optB88-vdW//r2SCAN+rVV10 run on bare (110) face of tungsten, reaction Mo(cht)(CO)3 → Mo(cht)(CO)2* + CO* (Mo(cht)(CO)3 = tricarbonyl(cycloheptatriene)molybdenum) at a full inhibitor layer of 3-hexyne (bound by hexyne → C6H9* + ½ H2; 3.4 per nm²), less one molecule per cell,, 1.48 nm² supercell (remark: not checked against measurements; a spectator ligand has slipped on or left its metal) finished: reaction energy to the adsorbed products, relative to the separated reactants = -2.24 eV
optB88-vdW//rev-vdW-DF2 run on the reaction SiBrI3* → SiI3* + Br* on Si-terminated Mo3Si(110) (remark: not checked against measurements) finished: ΔEr (each adsorbed species calculated separately) = -0.38 eV
rev-vdW-DF2 run on reaction cyclo[CH2CH2CH2CH2CH2CH]* → cyclo[CH2CH2CH2CH2CHCH]* + H* on Mo/N-terminated β-Mo2N(001) (remark: not checked against measurements) finished: ΔEr (each adsorbed species calculated separately) = -0.26 eV
RPBE//rev-vdW-DF2 run on reaction Ti(C2H5)CpCl2* + H* → TiCpCl2* + C2H6* on Al-terminated γ-TiAl(110) (remark: this method puts whole depositions too far uphill; may include the slab's own magnetism) finished: ΔEr (each adsorbed species calculated separately) = -1.43 eV